| Formula | Space group | Functional | Elastic stiffness coefficient c33 [GPa] | Elastic stiffness coefficient c44 [GPa] | Polycrystalline Poisson's ratio ν (Hill average) | Longitudinal sound speed in the polycrystalline material [km/s] | Aggregate shear-wave velocity VS [km/s] | Debye temperature from elastic wave velocities [K] |
|---|---|---|---|---|---|---|---|---|
| Ti5TaAu2 | P-4m2 | PBEsol | 322.4 | 76.84 | 0.271 | 5.227 | 2.931 | 383.7 |
| sodium mercury tin selenide Na2HgSnSe4 | I-4, no. 82 | PBEsol | 21.46 | 11.24 | 0.387 | 2.625 | 1.127 | 121.4 |